Computed values

Within r2SCAN with spin-orbit coupling in second variation, Fe6Si2B in #189 is found to have a r2SCAN m_orb at the site with the largest local moment of 0.043 μ_B.